When PbSr2BaCl8 in Pmmm is calculated with r2SCAN+rVV10, the theoretical band gap is 4.78 eV. We ran r2SCAN+rVV10 on Pd(AsF6)2 in P-1 and found that its elastic constant (C44) is 15.1 GPa, its elastic constant (C55) is 8.5 GPa, its elastic constant (C66) is 8.7 GPa, its elastic constant (C14) is -3.9 GPa, its elastic constant (C15) is 2.5 GPa and its elastic constant (C16) is -8.6 GPa. We ran r²SCAN on Bi2PtNiY2 in Pm and found that its nearest neighbours (Ni–Bi) is 2.76 Å, its nearest neighbours (Y–Ni) is 2.81 Å, its nearest neighbours (Y–Pt) is 2.85 Å and its nearest neighbours (Pt–Bi) is 2.86 Å. We ran r²SCAN on gamma-BeLi2SiO4 and found that its electron density of states mass is 0.58 m_e, its effective density of conduction states at 300 K is 1.1e+19 per cm³, its distance to the next conduction band is 2.67 eV, its hole mass is 2.7 m_e, its hole density of states mass is 2.6 m_e and its effective density of valence states at 300 K is 1e+20 per cm³. When C7H11N3O3 in P-1 is calculated with r2SCAN+rVV10 shifted to the HSE06 gap, the onset of direct absorption at 1 per μm is 2.79 eV, the theoretical onset above band gap is 0.04 eV, the onset of direct absorption at 10 per μm is 2.83 eV, the direct absorption at 589 nm is 0.00 per μm and the efficiency of an ideal solar cell 0.5 μm thick by direct absorption is 5.1 %. When Sn2In12Mg5 in C2/m is calculated with r²SCAN, the theoretical band gap is 0.00 eV. We ran r²SCAN on CuPd4Sc in C2/m and found that its electrons per atom (filled shells, Sc 3d) is 1.7, its band centre from the Fermi level (filled shells, Sc 3d) is -2.74 eV, its electrons per atom (filled shells, Pd 4d) is 9.4, its band centre from the Fermi level (filled shells, Pd 4d) is -2.75 eV, its electrons per atom (filled shells, Cu 3d) is 9.7 and its band centre from the Fermi level (filled shells, Cu 3d) is -2.44 eV. We ran r2SCAN+rVV10 on MnCa2Te3 in Cmcm and found that its mean electron mass is 0.59 m_e. When Zn2Pt2ZrSr in P-3m1 is calculated with r²SCAN, the nearest neighbours (Pt–Zn) is 2.54 Å, the nearest neighbours (Zr–Pt) is 2.88 Å and the nearest neighbours (Sr–Zn) is 3.38 Å. When C16H11NOS2 in P-1 is calculated with HSE, the theoretical least direct gap is 3.33 eV and the theoretical band gap with spin-orbit coupling is 3.33 eV. When CeRu2B2 in Fddd is calculated with r²SCAN, the interband ε2 (3 eV) is 16 and the interband ε2 (5 eV) is 9.1. We ran r2SCAN shifted to the HSE06 gap on K2Ga2O7B2 in P321 and found that its refractive index at long wavelengths is 1.57, its electronic permittivity is 2.47, its refractive index at 589 nm is 1.59, its birefringence at long wavelengths is 0.039, its birefringence at 589 nm is 0.041 and its Abbe number is 61.